- bare β-Ga2O3(010), C atom (bonded to 3 F and C; C-F 1.32 to 1.41 Å, C-C 1.50 Å) of intact adsorbed hexafluoroacetylacetone (enol), coverage 0.73 per nm²: r²SCAN ΔSCF on r²SCAN+rVV10 geometries (remark: not checked against measurements; the surface is metastable, as it has a lower form; at best metastable, as a reacted form is lower; a bond of the surface opens) initial-state part of the C 1s shift (relative to C bonded to 3 F and C in gaseous Hhfac, 1.34, 1.34, 1.34 and 1.52 Å from its heavy neighbours) 0.68 eV